Calculated properties

| compound | space group | method | heat of formation [eV/atom] |
|---|---|---|---|
| Y20Ge12C | P2/m, #10 | r2SCAN meta-GGA | -0.93 |
| C7H6ClNO3S | P2_1/c, #14 | r2SCAN+rVV10 | -0.14 |